Calculated properties

PET-MAD-S 1.6 (machine-learned potential) run on Pb₆SnSe₇ (lead tin selenide) (space group R3̄m) finished: Hill-averaged shear modulus G_H = 22.45 GPa, E_VRH = 58.15 GPa, C11 = 76.26 GPa, C12 = 26.94 GPa, C13 = 38.76 GPa, C33 = 64.29 GPa
HSE06 run on Rh₂LaGeP (space group I4mm) finished: computed VBM–CBM gap = 0.00 eV